According to DFT-r2SCAN, an O atom (bonded to 1 Ga and 2 Zn; 3.28 Å from the defect) at an O vacancy holding one H (charge +1; as H on metal; the missing O was bonded to 1 In and 3 Zn; nearest metals Zn at 1.9 Å, Zn at 1.9 Å, Zn at 2.3 Å, In at 2.4 Å and Ga at 3.6 Å) in non-crystalline InGaZnO4 formed by cooling at 270 kelvin per picosecond (remark: such values missed their lab check; a learned potential made the glass) has a ¹⁷O quadrupole coupling constant (C_Q) of 3.75 MHz and a ηQ of 0.25.